DFT results

Al replacing Si at the (011) twin boundary in C54-phase TiSi₂, most stable site, one solute atom per 1.13 nm², with a the shortest axis and c the longest; DFT-r2SCAN; shortest Al-Si distance from the solute: 2.51 Å; shortest Al-Ti distance from the solute: 2.63 Å; Bader charge of the Al solute: 1.07 e; Voronoi volume of the Al solute: 14.4 Å³